Computed values

r2SCAN meta-GGA predicts that the (10-10) surface plane of SrNiO3 (strontium nickelate) [P63mc, No. 186] (slab thickness = 13.9 Å) has a γ_surf of 0.72 J m⁻².